Simulation summary

According to HISS, CO₂-III has a CBM effective mass of 0.71 mₑ.

At the DFT (r2SCAN) level, monoclinic As₆B₄BiGa₄Sb (space group Pm, #6) shows a density ρ of 5.824 g/cc, an average distance from each atom to its closest neighbor of 2.215 Å, a length of lattice vector a of 6.589 Å, a lattice constant b of 3.807 Å, a lattice constant c of 12.72 Å and a conventional unit-cell parameter β of 99.98 degrees.

According to DFT (r2SCAN), triclinic C₁₄H₁₈Br₂At₂N₂ (space group P1̄, #2) (+0.75% axial strain in the [100] direction) (remark: doubtful) has a CBM effective mass of 4.18 mₑ.

According to SevenNet-l3i5 (machine-learned potential), YTiF6 (space group Fm-3m) has a cell volume per atom of 18.3 Å3/atom.

According to DD-r2SCANH, rhombohedral LaO₆Sn₂Ta (space group R3̄, #148) has a calculated direct gap E_g,dir of 4.208 eV and a 50th-percentile optical transition energy of 7.700 eV.

According to hybrid DFT (HSE06), Cu2HgGeSe3Te (space group Amm2) has a calculated E_gap of 0.17 eV.

According to DFT (r2SCAN), tetragonal AlNi₃S₄ (space group I4̄2m, #121) has a calculated E_gap of 0.00 eV.

According to hybrid DFT (HSE06), Ga2Si2O7 (space group C2/m) has a calculated direct gap E_g,dir of 5.596 eV.

At the DFT (PBEsol) level, chalcopyrite As₂CdGe (ε_biax = -0.75% in the (110) plane) shows a cell volume per atom of 24.8 Å3/atom.

At the HSE06+D3(BJ) level, monoclinic C₄H₃Cl₂NS (space group P2₁/c, #14) (under 3 GPa pressure) shows a min. optical phonon freq. at Γ (imag. as negative) of 25.70 cm⁻¹.

At the DFT (r2SCAN) level, trigonal Hf₆N₆S₂Te (space group P3̄1m, #162) shows a heat of formation of -1.83 eV/atom.

At the DFT (PBEsol) level, monoclinic Al₅Co₂Ni₂Pt (space group P2/m, #10) shows a cell volume per atom of 12.1 Å3/atom.